DFT results

Calculations on the (101) surface of Y5Zn (space group P4/mmm) (10.2 Å film) with optPBE-vdW yield an E_vac − EF of 3.20 eV.

Calculations on a (010)-oriented surface of iridium telluride (IrTe5) (space group C2/m) (8.1-Å-thick slab) with PBEsol yield an E_vac − EF of 4.77 eV.

Calculations on the (100) surface of WRh2Cu (space group I4/mmm) (7.7 Å film) with HSE06 yield an E_vac − EF of 4.76 eV.

Calculations on a (010)-oriented surface of yttrium carbide (Y3C) (space group Immm) (5.0-Å-thick slab) with HSE06 yield an E_vac − EF of 2.59 eV.

When Sn (I41/amd) is measured, the work function is 4.43 eV (contact potential difference). With WC, we obtain for bct tin (001) (space group I4/mmm) (16.9-Å-thick slab) an E_vac − EF of 4.03 eV.

With r2SCAN, we obtain for Hf3Pt2PdZnIn2 (010) (space group Amm2) (19.3-Å-thick slab) an E_vac − EF of 4.32 eV.

Calculations on a (110)-oriented surface of titanium platinum germanide (TiPtGe2) (space group Pmc21) (8.9-Å-thick slab) with LDA (remark: doubtful: the cells may differ in a second way, such as a distortion that only some of them made, so their differences needn't come from the stated change) yield an E_vac − EF of 4.64 eV.

With MS0, we obtain for the (110) surface of BaCaAu2 (space group Fm-3m) (10.7 Å film) an E_vac − EF of 2.20 eV.

Calculations on intermetallic MgNi2Cu3 (0001) (space group R-3m) (6.3-Å-thick slab) with PBEsol yield an E_vac − EF of 4.38 eV.

With r2SCAN, we obtain for intermetallic PdAu2Sn6 (100) (space group C2/m) (15.1-Å-thick slab) an E_vac − EF of 4.42 eV.

Calculations on the (100) surface of Ti2Te3 (space group C2/m) (18.0 Å film) with r2SCAN (remark: doubtful: the differences between the cells may be largely numerical noise or rounding) yield an E_vac − EF of 4.44 eV.

Calculations on intermetallic CaLa2Ru (100) (space group C2/m) (18.8-Å-thick slab) with HSE12 yield an E_vac − EF of 2.67 eV.

Calculations on the (10-10) surface of BaMgAu (space group P-62m) (7.0 Å film) with HSE06 yield an E_vac − EF of 2.32 eV.

With LAK, we obtain for B3N2As (100) (space group I-4m2) (7.1-Å-thick slab) (remark: doubtful) an E_vac − EF of 3.90 eV.

Calculations on intermetallic Sr6ZnBi2 (10-10) (space group P-62m) (22.9-Å-thick slab) with PBEsol yield an E_vac − EF of 2.54 eV.

With PBEsol, we obtain for intermetallic BaAuGa2 (11-20) (space group R-3m) (6.6-Å-thick slab) an E_vac − EF of 3.28 eV.

With SCAN+rVV10, we obtain for Pd7InSb2As2 (100) (space group C2/m) (8.1-Å-thick slab) an E_vac − EF of 4.61 eV.

With PBEsol, we obtain for a (110)-oriented surface of manganese aluminum (MnAl) (space group Pm-3m) (18.5-Å-thick slab) an E_vac − EF of 4.72 eV.

Calculations on intermetallic TiNb2Mn3 (110) (space group P4/mmm) (4.2-Å-thick slab) with AM05 yield an E_vac − EF of 3.90 eV.

Calculations on a (110)-oriented surface of lanthanum platinum tin phosphide (LaPt2SnP) (space group P4/nmm) (4.5-Å-thick slab) with r2SCAN yield an E_vac − EF of 4.06 eV.

Calculations on a (0001)-oriented surface of platinum telluride (Pt2Te) (space group P63/mmc) (4.3-Å-thick slab) with HISS (remark: doubtful) yield an E_vac − EF of 4.66 eV.

With vdW-DF3-opt1, we obtain for intermetallic CaNi2Ga (10-10) (space group P63/mmc) (3.5-Å-thick slab) an E_vac − EF of 3.29 eV.

With r2SCAN, we obtain for Fe2MnGeN (100) (space group I4/mcm) (5.1-Å-thick slab) (remark: not the ground state; doubtful) an E_vac − EF of 4.08 eV.

With HSE06, we obtain for the (100) surface of Sn3Ge5C2 (space group Imm2) (7.7 Å film) (remark: doubtful) an E_vac − EF of 4.49 eV.

With GAM, we obtain for a (101)-oriented surface of niobium gallium antimonide (Nb4GaSb2) (space group I4/mcm) (11.2-Å-thick slab) an E_vac − EF of 3.83 eV.

Calculations on a P_O center (next to 4 Sn) in a sheet of tin copper oxide (Sn3CuO4) (site fraction 1/16) with PBEsol (remark: doubtful) yield an E_vac − EF of 4.85 eV.

Calculations on intermetallic PdNi2Al3 (110) (space group P4/mmm) (4.1-Å-thick slab) with r2SCAN yield an E_vac − EF of 4.84 eV.

Calculations on the (100) surface of HfNb2Si2 (space group P4/mbm) (6.8 Å film) with HSE06 yield an E_vac − EF of 4.04 eV.

With rMS-RPBEl, we obtain for the (110) surface of Au2GaSb (space group I-42d) (9.6 Å film) (remark: doubtful: the cell's symmetry or starting geometry may have kept it from a lower structure) an E_vac − EF of 4.52 eV.

Calculations on the (10-10) surface of Mn5Rh (space group P-62m) (15.1 Å film) with OFR2 yield an E_vac − EF of 4.32 eV.

With PBEsol, we obtain for a (110)-oriented surface of niobium vanadium carbide (Nb4VC5) (space group C2/m) (8.8-Å-thick slab) an E_vac − EF of 3.63 eV.

Calculations on a (100)-oriented surface of tungsten chromium boride (WCrB) (space group Immm) (9.1-Å-thick slab) with PBEsol yield an E_vac − EF of 4.60 eV.